Calculated properties

1. SiMe3(OMe) adsorbed on W(110), with half a layer of O in threefold hollows (2×1), coverage 0.88 × 10¹⁴ cm⁻², molecular state: rev-vdW-DF2 (remark: at best metastable, as a reacted form is lower in r2SCAN+rVV10) minimum O-W distance between adsorbate O and surface W 2.53 angstrom